Simulation summary

formula & system & theory & remark & Ea,app (from the gas-phase reactant) [eV] \\
\hline
(CH3)2NNH2(a) → N(CH3)2(a) + NH2(a) on fluorine-precovered rhodium (111) at 9.9 F nm⁻² & 1.01 nm² cell & optB88-vdW//rev-vdW-DF2 & the same calculation in rev-vdW-DF2 missed its lab check on clean surfaces' barriers; the barrier may be too high, as the path starts above the reactants' lowest state; any barrier to entering the layer is left out & -1.89 \\
reaction Ru(C6H6)(chd)* → Ru(cyclo[CH2CHCHCHCHCH])(C6H6)* + H* on Ru(10-15) precovered with 5.9 NH per nm² & 1.69 nm² cell, chd: 1,3-cyclohexadiene & RPBE//rev-vdW-DF2 & the barrier may be far too high, as the path may not begin at the reactant's lowest pose; the layer rearranges into a higher form than its reference, and a lower one may exist; the search may have missed a lower arrangement of the layer; DFT didn't follow the whole path & 1.97 \\